Calculated properties

The (110) face of SnGeO4 in No. 109 (9.2 Å thick layer) was studied in DFT (PBEsol), where its ionization potential (IP) equals 8.01 eV.
Cd substituting for Ga in Mg5GaSn in P4/mmm (1 in 8) was studied in DFT-LDA (remark: doubtful), where its near-Fermi-level density of states (DOS, window half-width ≈ 0.4 eV) equals 0.285 states/eV per atom.
The (100) face of PbCd4Te5 in No. 44 (4.6 Å thick layer) was studied in HSE06 hybrid DFT, where its average distance from each atom to its closest neighbor equals 2.789 Å, its slab thickness between the outermost nuclei equals 3.240 Å and its shortest nearest-neighbor distance equals 2.756 Å.
The (100) surface of BaIrPdIn2 in P4/nmm (9.3 Å film) was studied in r2SCAN meta-GGA, where its vacuum work function equals 3.59 eV.
Within r2SCAN meta-GGA, the (0001) surface of ilmenite-type ZnSnO3 in R-3 (4.7 Å film) is found to have an E_surf of 0.55 J m-2.
The (11-20) face of Zn4S3Te in No. 160 (5.9 Å thick layer) was studied in DFT (PBEsol), where its ionization potential (IP) equals 5.65 eV.
Within N12-SX, Fe substituting for Sn in Ba3Sn2O7 in No. 139 (on 1 of 4 sublattice sites) is found to have a calculated gap between the highest occupied and lowest unoccupied levels of 1.311 eV, a total spin moment ms of the cell of 4 μ_B and a largest on-site spin moment of 3.213 μ_B.
PtAg3Cu4 in No. 25 was studied in WC, where its near-Fermi-level density of states (DOS, window half-width ≈ 0.4 eV) equals 0.274 states/eV per atom.
Te substituting for Sb (site 2 of 3) in Al2AsSb in No. 8 (on 1 of 8 sublattice sites) was studied in r2SCAN meta-GGA (remark: doubtful), where its near-Fermi-level density of states (DOS, window half-width ≈ 0.4 eV) equals 0.241 states/eV per atom.
A neutral vacancy on the O sublattice (next to 1 Lu, 1 Sc and 1 Ta) in LuScTa2O8 in No. 3 (24-atom simulation cell) was studied in r2SCAN meta-GGA, where its avg. 1NN radial relaxation around the defect (+ outward, − inward) equals -0.033 Å and its maximum displacement of a host atom from its unrelaxed position equals 0.086 Å.
The (100) face of NiAg2Al4 in No. 107 (5.7 Å thick layer) was studied in DFT (PBEsol) (remark: doubtful: the cells may differ in a second way, such as a distortion that only some of them made, so their differences needn't come from the stated change), where its E_surf equals 1.09 J m-2.
A neutral Cu-on-Si antisite (next to 4 Cu and 4 Zr) in ZrNbCu2Si4 in P4mm (32-atom cell, from the pure elements) was studied in DFT (PBEsol), where its E_form equals 2.04 eV.
Ti substituting for Sc in ScCuZrSe4 in No. 74 (on 1 of 4 sublattice sites) was studied in r²SCAN+D3(BJ)-ATM (remark: doubtful: the moment doesn't fit the electron count, so bands are partly filled on this k-mesh), where its total spin moment ms of the cell equals 0.889 μ_B and its largest on-site spin moment equals 0.613 μ_B.
LiTiIrSi in No. 216 was studied in optB88-vdW, where its calculated maximum gap around the Fermi energy equals 0.976 eV and its calculated gap between the highest occupied and lowest unoccupied levels equals 0.976 eV.
A neutral vacancy on the O sublattice (site 1 of 3) in FeSO4 (ferrous sulfate) in No. 31 (24-atom simulation cell) was studied in HSE06 hybrid DFT (remark: not the ground state), where its avg. 1NN radial relaxation around the defect (+ outward, − inward) equals -0.140 Å and its maximum displacement of a host atom from its unrelaxed position equals 0.245 Å.
A sheet of ZrBrCl in No. 160 (1L) was studied in BEEF-vdW (remark: doubtful), where its ionization potential (IP) equals 4.47 eV.
Within DFT (PBEsol), BeCN2 in No. 122 is found to have a volume of 9.3 Å3/atom.
Within r2SCAN meta-GGA, Fe3Ge2 in No. 12 is found to have a lattice parameter a of 8.684 Å, a b-axis lattice constant of 5.014 Å and a c lattice constant of 6.947 Å.
Within PBEsol+DMFT, the neutral Cu self-interstitial in Rb2CuF5 in No. 123 (32-atom simulation cell) is found to have a maximum long-time d-shell magnetic moment in the paramagnetic phase of 1.844 μ_B and a maximum short-time (τ = 0) d-shell moment of 1.881 μ_B.
A sheet of GeSb2SeTe3 in Pm (1 layer) was studied in r²SCAN+rVV10 (remark: doubtful), where its ionization potential (IP) equals 5.45 eV.
In substituting for Sn in SrCaNi4Sn2 in No. 187 (on 1 of 8 sublattice sites) was studied in BEEF-vdW (remark: doubtful: it includes the strain energy of another functional's geometry), where its substitution energy equals 0.60 eV.
The (100) face of MgAuCu2 in No. 139 (5.8 Å thick layer) was studied in HSEsol+SOC, where its near-Fermi-level density of states (DOS, window half-width ≈ 0.2 eV) equals 0.279 states/eV per atom.
Ti3MoNi2 in No. 123 was studied in PET-OMat-S (machine-learned potential), where its softest optical mode frequency at q = 0 (negative if unstable) equals 89.72 1/cm.
Within DFT (PBEsol), a (001) film of CsAuTe (ca. 14 Å thick, outermost cesium exchanged for rubidium) is found to have an average distance from each atom to its closest neighbor of 2.962 Å, a thickness between the outermost atoms of 11.59 Å and a first-neighbor distance from a substitutional site to the film's host atoms of 3.609 Å.
YAlCO in No. 186 was studied in r²SCAN+D3(BJ), where its calculated energy gap equals 1.68 eV.
Within r2SCAN meta-GGA, Ti2BiSb in No. 4 is found to have a crystal density of 8.598 g/cc, an average distance from each atom to its closest neighbor of 2.821 Å, a lattice parameter a of 5.481 Å, a b-axis lattice constant of 5.480 Å, a c lattice constant of 5.486 Å and a conventional unit cell angle β of 91.40 deg.
Within SG4, B substituting for N (next to 3 Hf and 3 Zr) in HfZrNbN2 in No. 160 (25% B-doped) is found to have a near-Fermi-level density of states (DOS, window half-width ≈ 0.4 eV) of 0.486 states/eV per atom.
Within DFT (PBEsol), Cs2K2HgSb2 in R-3m is found to have a calculated energy gap of 0.79 eV.
Y4N3 in No. 139 was studied in DFT (PBEsol) (remark: doubtful: it relaxed to a cell whose proportions differ from the given one's by over 8%), where its near-Fermi-level density of states (DOS, window half-width ≈ 0.4 eV) equals 0.361 states/eV per atom.
Within DFT-LDA, the (110) face of SrMgGe3 in No. 63 (8.5 Å thick layer) (remark: doubtful: it includes the strain energy of another functional's geometry) is found to have an E_surf of 0.87 J m-2.
Within DFT (PBEsol), La2NiAgZn in No. 11 is found to have a volume of 22.5 Å3/atom.
Within r²SCAN-L, the (001) face of Ti4NiAl7 in No. 71 (18.0 Å thick layer) is found to have a near-Fermi-level density of states (DOS, window half-width ≈ 0.2 eV) of 0.649 states/eV per atom.